Computed values

| formula | symmetry | theory | mass per unit volume [g/cm3] | energy relative to competing phases [meV per atom] | cohesive energy (E<sub>coh</sub>) [eV/atom] | electronic density of states at the Fermi level N(E<sub>F</sub>) [per eV per atom] | experiment |
|---|---|---|---|---|---|---|---|
| mercuric oxide | P6<sub>3</sub>/mmc, hexagonal | r²SCAN+rVV10 | 12.89 | 182 | 2.06 | 0.28 | HgO (Pnma): cohesive energy = 401.32 kJ/mol (enthalpy of atomisation at 298.15 K); HgO (montroydite, Pnma): density = 11.21 g/cm³ (298 K, X-ray density) |